Calculated properties

(NH4)3CsSn4F12 (P1) by derived from HSE06, and from the study of self-trapping (r2SCAN, with the carrier's self-interaction removed), with any spin-orbit correction → calculated energy gap, corrected for any spin-orbit coupling, minus the depth of the self-trapped hole (STH) state measured from the VBM 1.26 eV
Na10H(CH3)(CN2)4 (P-1) by derived from HSE06, and from the study of self-trapping (r2SCAN+rVV10, with the carrier's self-interaction removed), with any spin-orbit correction → calculated energy gap, corrected for any spin-orbit coupling, minus the depth of the self-trapped hole (STH) state measured from the VBM 2.14 eV
Na2Si25C24H15I (P1) by derived from HSE06, and from the study of self-trapping (r2SCAN+rVV10, with the carrier's self-interaction removed), with any spin-orbit correction → calculated energy gap, corrected for any spin-orbit coupling, minus the depth of the self-trapped hole (STH) state measured from the VBM 1.55 eV
Rb6Al3H4F11 (Pmmm) by derived from HSE06, and from the study of self-trapping (r2SCAN, with the carrier's self-interaction removed), with any spin-orbit correction → calculated energy gap, corrected for any spin-orbit coupling, minus the depth of the self-trapped hole (STH) state measured from the VBM 1.84 eV
Ba6Ga10Al2O23(O2) (C2) by derived from HSE06, and from the study of self-trapping (r2SCAN, with the carrier's self-interaction removed), with any spin-orbit correction → calculated energy gap, corrected for any spin-orbit coupling, minus the depth of the self-trapped hole (STH) state measured from the VBM 1.91 eV
Si16S31 (P1) by derived from HSE06, and from the study of self-trapping (r2SCAN+rVV10, with the carrier's self-interaction removed), with any spin-orbit correction → calculated energy gap, corrected for any spin-orbit coupling, minus the depth of the self-trapped hole (STH) state measured from the VBM 1.67 eV
Cs6In5AlF18 (P-3m1) by derived from HSE06, and from the study of self-trapping (r2SCAN+rVV10, with the carrier's self-interaction removed), with any spin-orbit correction → calculated energy gap, corrected for any spin-orbit coupling, minus the depth of the self-trapped hole (STH) state measured from the VBM 1.45 eV
Ba2Mo2O4(OH)F7 (P1) by derived from HSE06, and from the study of self-trapping (r2SCAN, with the carrier's self-interaction removed), with any spin-orbit correction → calculated energy gap, corrected for any spin-orbit coupling, minus the depth of the self-trapped hole (STH) state measured from the VBM 1.58 eV